Computed values

compound; system; theory; kinetic energy of F along the surface normal at t = 6.83 fs [eV]; kinetic energy of F along the surface normal at t = 15.27 fs [eV]; kinetic energy of F along the surface normal at t = 24.36 fs [eV]; kinetic energy of F along the surface normal at t = 38.66 fs [eV]; kinetic energy of F along the surface normal at t = 57.01 fs [eV]
F-terminated Si(111) (one F per surface Si atom); recoil ejection of F from the surface, outermost F coordinated to 1 Si of the surface, one run after a 6.78 eV kick straight out along the normal, lateral cell area 1.15 nm², 0 K; r2SCAN molecular dynamics; 4.98; 2.97; 1.80; 1.02; 0.68